{"formula": "CrMgPBr", "sg": "Pmm2, orthorhombic", "case": "+1.5% shear deformation between [010] and [001]", "xc": "revPBE", "electronic DOS in a window of about ±0.2 eV centered on the Fermi energy [states/eV per atom]": 0.404, "mean magnitude of the group velocity on the Fermi surface [10⁵ m/s]": 2.768, "spin polarization near the Fermi level [%]": 100, "maximum atom-resolved spin moment [μB]": 3.334}
{"formula": "Na4AgTl3", "sg": "P-4m2", "xc": "PBE", "remark": "doubtful", "electronic DOS in a window of about ±0.2 eV centered on the Fermi energy [states/eV per atom]": 0.403}
{"formula": "rutile VO2", "xc": "PET-OMAD-S (machine-learned potential)", "remark": "without LO-TO splitting", "highest-frequency Γ mode without LO–TO splitting [cm^-1]": 690, "lab value": "VO2 (low-temperature phase, P21/c): highest zone-centre phonon 710 cm⁻¹ (infrared-active, E perpendicular to a_m, infrared spectroscopy)"}
{"formula": "titanium vanadium ruthenium oxide (TiV2RuO6)", "sg": "R3, rhombohedral", "xc": "LDA", "electronic DOS in a window of about ±0.2 eV centered on the Fermi energy [states/eV per atom]": 0.631, "spin polarization near the Fermi level [%]": 74.38, "maximum atom-resolved spin moment [μB]": 1.653}
{"formula": "potassium barium iron oxide (KBa2Fe3O6)", "sg": "Fmmm, orthorhombic", "xc": "PBE+U", "maximum atom-resolved spin moment [μB]": 3.680}
{"formula": "AuInSn3", "sg": "Cc", "xc": "RPBE", "electronic DOS in a window of about ±0.2 eV centered on the Fermi energy [states/eV per atom]": 0.376}
{"formula": "SrBa2P2O8", "sg": "R-3m, rhombohedral", "xc": "HSE06", "computed VBM–CBM gap [eV]": 7.32}
{"formula": "Al3P2As", "sg": "P-3m1, trigonal", "case": "+3% (0001) biaxial strain", "xc": "r2SCAN", "volume per atom [Å³/atom]": 17.4}